Simulation summary

When TaSc2LiO6 (R3) (+2.25% biaxial strain in the (0001) plane) is calculated with QSGW, the calculated direct band gap is 7.504 eV.